DFT results

Q: What does TPSS give for B19 TiNi [Pmma] (remark: doubtful: it relaxed to a cell whose proportions differ from the given one's by over 8%)?
A: The heat of formation is -0.37 eV per atom.
In experiments on TiNi (CsCl type, Pm-3m), the formation enthalpy is -15.9 kcal/mol (298 K).

Q: What does DFT-HSE06 give for ordered Sn<sub>0.25</sub>Si<sub>0.25</sub>Ge<sub>0.5</sub> [Pmn2<sub>1</sub>]?
A: The heat of formation is 0.08 eV per atom.

Task: estimate the TM result for NaSrP [F-43m].
Answer: volume 28.2 Å³ per atom

Task: estimate the DFT-HSE06 result for Rb<sub>2</sub>KPdCl<sub>2</sub>F<sub>4</sub> [I4/m].
Answer: heat of formation -1.97 eV per atom

Task: estimate the PBEsol+D3(BJ) result for CaCdHgF<sub>6</sub> [Imm2] (remark: doubtful: it includes the strain energy of another functional's geometry).
Answer: heat of formation -2.53 eV per atom

Task: estimate the r2SCAN+rVV10 result for CrGa<sub>2</sub>Se<sub>4</sub> [P-3m1].
Answer: ρ<sub>calc</sub> 5.122 g/cm^3, mean NN distance 2.433 Å, lattice constant a 3.850 Å, lattice parameter c 12.81 Å and average first-shell bond length around the Se site 2.512 Å

Task: estimate the PET-OMat-S (machine-learned potential) result for ordered AlAs<sub>0.5</sub>P<sub>0.5</sub> [C222].
Answer: heat of formation -0.55 eV per atom

Q: What does DFT-r2SCAN give for Cd<sub>2</sub>Be<sub>3</sub>S<sub>3</sub>Se<sub>2</sub> [Imm2]?
A: The calculated E<sub>g</sub>^dir is 2.278 eV.